Task: estimate the HSE06 hybrid DFT result for In2Al4As3P3 (space group P3m1, trigonal).
Answer: theoretical band gap 1.5 eV

Q: What does EV93 give for InGa3Al4N8 (space group P3m1, trigonal) (+2.25% strain along [0001], no Poisson relaxation)?
A: The theoretical band gap is 1.5 eV.

Q: What does r2SCAN+D3(BJ) give for C4H8N2O2S (space group P-1, triclinic)?
A: The theoretical band gap is 2.7 eV.

Q: What does SOGGA give for MnAg3 (space group P4/mmm, tetragonal)?
A: The theoretical band gap is 0.0 eV.

Task: estimate the r2SCAN+rVV10 result for C10H8N2 (space group P21/c, monoclinic) (at 3 GPa).
Answer: theoretical band gap 3.0 eV

Task: estimate the HSE06 hybrid DFT result for SrCaPb2S4 (space group Imma).
Answer: theoretical band gap 2.8 eV

Task: estimate the r2SCAN+D3(BJ) result for CS2 (space group Cmce) (at 3 GPa).
Answer: theoretical band gap 2.5 eV

Task: estimate the GW (G0W0 from PBEsol) result for Ag2HgSiS4 (space group Pmn21) (-1.5% biaxial strain in the (001) plane).
Answer: theoretical band gap 1.4 eV

Task: estimate the HSE06 hybrid DFT result for Ga4AlAs3Sb2 (space group Imm2, orthorhombic) (at 1 GPa).
Answer: theoretical band gap 1.1 eV

Task: estimate the HSE06 hybrid DFT result for Sc2AsSb (space group P4/mmm).
Answer: theoretical band gap 0.0 eV

Q: What does LMBJ give for TlSbSeTe (space group R3m, rhombohedral)?
A: The theoretical band gap is 0.4 eV.

Q: What does BLYP give for ZrTi2N3 (space group I4/mmm, tetragonal) (-2.25% strain along [110], no Poisson relaxation)?
A: The theoretical band gap is 0.0 eV.

Task: estimate the DFT (PBEsol) result for SrMnP (space group P4/nmm, tetragonal) (at 4.5 GPa).
Answer: theoretical band gap 0.0 eV

Task: estimate the HSE06+D3 result for ZrPtS4 (space group P2/m, monoclinic).
Answer: theoretical band gap 1.5 eV

Q: What does DFT (PBEsol) give for CuRuAl2 (space group P4/mmm, tetragonal)?
A: The theoretical band gap is 0.0 eV.

Q: What does HSE06 hybrid DFT give for NaMnO2 (space group P2/c) (-1.5% uniaxial strain along [001])?
A: The theoretical band gap is 3.4 eV.

Q: What does PBEsol+D3(BJ) give for NaCl3 (space group R-3m)?
A: The theoretical band gap is 2.1 eV.

Q: What does HSE06 hybrid DFT give for Ti2Si3C5 (space group I-4m2) (on the lattice of Hf2Si3C5)?
A: The theoretical band gap is 1.1 eV.

Task: estimate the HSE06 hybrid DFT result for Ba4SiGe3 (space group Cm, monoclinic) (uniaxially strained by -0.8% along [010]).
Answer: theoretical band gap 0.0 eV

Q: What does MN12-SX give for CsLi2I3 (space group P-4m2)?
A: The theoretical band gap is 4.6 eV.

Q: What does CAM-B3LYP give for Sn3Se2Te (space group Cmc21, orthorhombic) (remark: doubtful)?
A: The theoretical band gap is 2.9 eV.

Q: What does HSE06 hybrid DFT give for NaCu3S2 (space group R-3m, rhombohedral) (remark: doubtful)?
A: The theoretical band gap is 0.9 eV.

Task: estimate the evGW0@PBEsol result for Zn3P2O8 (space group P-1, triclinic).
Answer: theoretical band gap 6.1 eV

Experiment gives unstrained TaSe2 (phase not stated) a band gap of 0 eV (a metal, no gap).
Task: estimate the rSCAN result for TaSe2 (space group R-3m, rhombohedral) (uniaxially strained by +2.4% along [1-100]).
Answer: theoretical band gap 0.0 eV